Calculated properties

Crystal & System & Functional & Remark & ¹¹⁵In NMR quadrupolar coupling parameter C_Q [MHz] & Quadrupole asymmetry parameter η \\
\hline
amorphous InGaZnO₄ with a low mass density of 4.75 g cm⁻³ & In atom (bonded to 6 O at 2.02 to 2.57 Å), defect-free, quenched sample 3 & r2SCAN & such values missed their lab check, which had only other elements; a learned potential made the glass & -227 & 0.41 \\